PBE+D3(BJ) gives rhombohedral ordered In0.5Ga0.5Se (R3m, #160) a softest optical mode frequency at q = 0 (negative if unstable) of 44.24 cm-1.